{"compound": "orthorhombic GeTe", "method": "r²SCAN+rVV10", "calculated direct gap Eg,dir [eV]": 0.272}
{"compound": "ordered W0.75Mo0.25O3", "space_group": "Pmm2, No. 25", "system": "uniaxial strain ε = +0.8% along [010]", "method": "PBE0@PBE", "calculated direct gap Eg,dir [eV]": 2.603}
{"compound": "Al2 Lu1 O6 Y1", "space_group": "R3, No. 146", "system": "same cell size and shape as LuBiAl2O6", "method": "HSE06@PBE", "calculated direct gap Eg,dir [eV]": 6.740}
{"compound": "ordered Sr0.5Ca0.5H2", "space_group": "Cmc2_1, No. 36", "system": "under an applied pressure of 2 GPa", "method": "HSE06", "calculated direct gap Eg,dir [eV]": 3.188}
{"compound": "ordered Hf0.25Zr0.25Ti0.5O2", "space_group": "C2/m, No. 12", "method": "PBEsol", "calculated direct gap Eg,dir [eV]": 2.150}
{"compound": "In4TeSeS2", "space_group": "P3m1", "system": "+0.5% biaxial strain in the (0001) plane", "method": "revTPSS", "calculated direct gap Eg,dir [eV]": 0.289}
{"compound": "OsSb2", "space_group": "Pnnm", "system": "-1% uniaxial strain along [100]", "method": "GLLB-SC", "calculated direct gap Eg,dir [eV]": 1.013}
{"compound": "S1 Se1 Sn1", "space_group": "C2/m, No. 12", "system": "uniaxial strain ε = +1% along [010]", "method": "PBE0@PBE", "calculated direct gap Eg,dir [eV]": 2.276}